Calculated properties

| Compound | System | Method | Remark | Result |
|---|---|---|---|---|
| (101)-oriented α-cristobalite SiO2 with a single-silanol surface concentration of 4.9 × 10¹⁴ cm⁻² | N atom (in C6H18N3O3Sn; bonded to 2 C and Sn; accepting an H bond from O; one of 3 alike) of the adsorbed product of the step O-Sn(NMe2)3* + O3 → O-Sn(NMe2)2(NMeCH2-OOOH)* (earlier: Sn(NMe2)4 binds at O-H and loses NMe2 as HNMe2), surface coverage 0.61 nm⁻² | HSE06 ΔSCF on r2SCAN+rVV10 geometries | not checked against measurements; the product may have lower forms | N 1s core-level shift relative to N bonded to 2 C and Sn in gas-phase Sn(NMe2)4 1.18 eV |
| β-Si3N4(0001) with 6.0 NH2 and 6.0 NH per nm² | N atom (in AlCl2H5HfN3; bonded to 2 H and Hf) of the adsorbed product of the step Hf-N-H* + AlCl3 → Hf-N-AlCl2* + HCl (earlier: HfCl4 binds at N-H and loses Cl as HCl, then NH3 replaces the grafted group's Cl with NH2, releasing HCl (three times)), coverage 0.67 per nm² | HSE06 ΔSCF on r2SCAN+rVV10 geometries | not checked against measurements; the product may have lower forms | nitrogen 1s core-electron binding energy shift (ΔCEBE) from N bonded to 3 H in gaseous NH3 -4.76 eV |
| amorphous HfO2 with 6.7 OH groups/nm² | N atom (bonded to 2 C and Zr; one of 2 alike) of intact adsorbed ZrCp(NMe2)3, surface coverage 0.84 nm⁻² | HSE06 ΔSCF on r2SCAN+rVV10 geometries | not checked against measurements; one small patch, and a learned potential made the glass; a bond of the surface opens | N 1s core-level shift relative to N bonded to 2 C and Zr in gas-phase ZrCp(NMe2)3 -0.60 eV |